Simulation summary

Calculations on magnesium metagermanate ilmenite with rigid-ion Morse (force field) yield a lowest optical phonon at the zone centre (negative if imaginary) of 201.7 cm⁻¹.

Calculations on Ba4Au (space group Pm-3m) with r²SCAN yield a lowest optical phonon at the zone centre (negative if imaginary) of 35.02 cm⁻¹.

Calculations on orthorhombic C3Pb3Si2 (space group Fmm2) with DFT-LDA yield a lowest optical phonon at the zone centre (negative if imaginary) of -164.2 cm⁻¹.

With GGA-PBEsol, we obtain for SC16 gallium monoarsenide (space group Pa-3) a lowest optical phonon at the zone centre (negative if imaginary) of 60.75 cm⁻¹, a mean lattice thermal conductivity at 300 K of 11.76 W/(m K) and a mean lattice thermal conductivity at 300 K with a single isotope of each element of 11.83 W/(m K). Experiment gives GaAs (F-43m) a thermal conductivity of 0.46 W/(cm K), or 46 W/(m K) (300 K).

Calculations on monoclinic As4Ba3Zn2 (space group C2/m) with MACE-MPA-0 (machine-learned potential) yield a lowest optical phonon at the zone centre (negative if imaginary) of 61.72 cm⁻¹.

Calculations on cubic F3HLi4 (space group Pm-3m) with GGA-PBEsol yield a lowest optical phonon at the zone centre (negative if imaginary) of 235.7 cm⁻¹, a mean electronic relative permittivity of 2.364, a long-wavelength refractive index (mean over directions) of 1.537 and a birefringence (extraordinary less ordinary index) of 0.000.

Calculations on orthorhombic B2C2Mg (space group Pnnm) with r²SCAN+D3(BJ)-ATM yield a lowest optical phonon at the zone centre (negative if imaginary) of 153.8 cm⁻¹, a mean electronic relative permittivity of 7.711 and a long-wavelength refractive index (mean over directions) of 2.777.

Calculations on monoclinic Pb2SSe2Sn2Te (space group Cm) (+1% (001) biaxial strain) with HSE (remark: doubtful: the cells may differ in a second way, such as a distortion that only some of them made, so their differences needn't come from the stated change) yield a lowest optical phonon at the zone centre (negative if imaginary) of -52.83 cm⁻¹.

With GGA-PBEsol, we obtain for rhombohedral SeTe2Ti3 (space group R32) (lattice fixed to that of Zr3Te2Se) a lowest optical phonon at the zone centre (negative if imaginary) of 78.23 cm⁻¹.

With GGA-PBEsol, we obtain for KLi2Sb (space group Fm-3m) a lowest optical phonon at the zone centre (negative if imaginary) of 124.2 cm⁻¹, a mean lattice thermal conductivity at 300 K of 1.751 W/(m K), a mean electronic relative permittivity of 8.282, a long-wavelength refractive index (mean over directions) of 2.878 and a birefringence (extraordinary less ordinary index) of 0.000.

With r²SCAN, we obtain for monoclinic Ag4CsKRb2Se4 (space group C2/m) (lattice fixed to that of Rb2CsKAg4Te4) a lowest optical phonon at the zone centre (negative if imaginary) of 29.83 cm⁻¹.

With GGA-PBEsol, we obtain for monoclinic Ag2CdSSnTe3 (space group Cm) (-1% strain applied along the [010] axis) a lowest optical phonon at the zone centre (negative if imaginary) of 28.22 cm⁻¹.

With GGA-PBEsol, we obtain for MoPt (space group Pmma) (+1% uniaxial strain along [001]) a lowest optical phonon at the zone centre (negative if imaginary) of 95.03 cm⁻¹.

With r²SCAN, we obtain for rhombohedral BiF6Rh (space group R-3) a lowest optical phonon at the zone centre (negative if imaginary) of 120.1 cm⁻¹, a mean electronic relative permittivity of 3.334 and a long-wavelength refractive index (mean over directions) of 1.826.

Calculations on LuAsO4 (space group P4/nbm) with HSE yield a lowest optical phonon at the zone centre (negative if imaginary) of 107.8 cm⁻¹.

With GGA-PBEsol, we obtain for orthorhombic Ag2KO4Rb (space group Amm2) (at a pressure of 7.5 GPa) a lowest optical phonon at the zone centre (negative if imaginary) of -50.63 cm⁻¹.